DFT results

the Σ67 (972)[-111] symmetric tilt grain boundary in bcc Mo was studied in r2SCAN (remark: not checked against measurements), where its separation energy equals 4.38 J/m2.

the Σ37 (743)[-111] symmetric tilt grain boundary in CsCl-type NiAl was studied in r2SCAN (remark: not checked against measurements; a lower structure may exist; may depend on the cell's size), where its separation energy equals 3.20 J/m2.

Within RPBE, the Σ99 (557)[1-10] symmetric tilt grain boundary in rock-salt TiN (remark: not checked against measurements) is found to have a separation energy of 2.95 J/m2.

the (213̄1) twin boundary in TaN of WC structure type was studied in PBEsol (remark: not checked against measurements), where its separation energy equals 4.00 J/m2.

Within RPBE, the Σ39 (111) twist grain boundary in fcc Al (remark: not checked against measurements) is found to have a separation energy of 1.26 J/m2.

a junction of two fcc Ir(111) electrodes with 3.5 S atoms per nm² between them (listed from the bottom up, close-packed rows parallel, the two leads twinned) was studied in r2SCAN (remark: this method missed its lab check; an idealized interface; the parted faces rebuild), where its lowest work of separation over all cuts equals 3.39 J/m2.

Within r2SCAN, Cu (fcc) Σ=3 asymmetric tilt boundary, GB planes (445̄)/(2̄2̄7), rotation axis [11̄0] (remark: not checked against measurements) is found to have a separation energy of 2.85 J/m2.

the Σ43 (761)[-111] symmetric tilt grain boundary in fcc Rh was studied in RPBE (remark: not checked against measurements; a lower structure may exist; may depend on the cell's size), where its separation energy equals 3.19 J/m2.

Within r2SCAN, the Σ19 (116)[1-10] symmetric tilt grain boundary in rock-salt MgO (remark: not checked against measurements) is found to have a separation energy of 1.17 J/m2.

the [11̄0](338) symmetric tilt grain boundary in C11b-type MoSi₂ was studied in r2SCAN (remark: not checked against measurements), where its separation energy equals 3.02 J/m2.

the (30-34)[1-210] symmetric tilt grain boundary in hcp Ti was studied in PBEsol (remark: not checked against measurements), where its separation energy equals 3.67 J/m2.

the Σ3 [11̄0] asymmetric tilt grain boundary with boundary planes (332̄) and (1̄ 1̄ 14) in bcc W was studied in PBEsol (remark: not checked against measurements), where its separation energy equals 6.65 J/m2.

Within PBEsol, the Σ3 (11-1)/(-1-15)[1-10] asymmetric tilt grain boundary in L12 Al3Sc (remark: not checked against measurements) is found to have a separation energy of 2.19 J/m2.

Ag (fcc) Σ=3 asymmetric tilt boundary, GB planes (551̄)/(117), rotation axis [11̄0] was studied in r2SCAN (remark: not checked against measurements; a lower structure may exist), where its separation energy equals 1.81 J/m2.

the Σ97 (978)[11-2] symmetric tilt grain boundary in bcc Ta was studied in RPBE (remark: not checked against measurements; may depend on the cell's size), where its separation energy equals 3.82 J/m2.